Simulation summary

Q: What does DFT-PBE give for hexagonal LaAgCu (P-6m2, no. 187) (applied [1-100]–[11-20] shear of +0.75%)?
A: The DOS near EF (about ±0.2 eV) is 0.717 states/eV per atom, the mean Fermi speed is 4.774 10⁵ m/s, the strain energy is 0.010 meV per atom and the shearing stress is 0.052 GPa.

Q: What does DFT-PBEsol give for monoclinic Ag5CuSn2 (Pm, no. 6) ((001) in-plane biaxial strain of +2.4%, no out-of-plane cell relaxation)?
A: The DOS near EF (about ±0.2 eV) is 0.289 states/eV per atom, the strain energy is 13.12 meV per atom and the ⟨σ∥⟩ (tension positive) is 4.609 GPa.

Q: What does DFT (r2SCAN) give for antiperovskite MgCNi3?
A: The DOS near EF (about ±0.2 eV) is 0.841 states/eV per atom.

Q: What does DFT (r2SCAN) give for hexagonal ZrMoN2 (P-6m2, no. 187)?
A: The DOS near EF (about ±0.2 eV) is 0.365 states/eV per atom and the mean Fermi speed is 4.524 10⁵ m/s.